Crystal, Space group, Case, Functional, Result
Ga₂NAs, No. 160, -, PET-MAD-S 1.6 (machine-learned potential), volume per atom 16.7 A^3/atom
Mg₂Cd₂Te₃Se, No. 5, "-1.5% biaxial strain in (001), no Poisson relaxation", HSE06@PBE, theoretical band-gap energy 2.28 eV
ZrNbN2, Pmma, -, DFT (r2SCAN), volume per atom 11.3 A^3/atom
InAl5As6, P3m1, +3.6% shear strain between [1-100] and [11-20], GW (G0W0 from PBE), theoretical band-gap energy 1.26 eV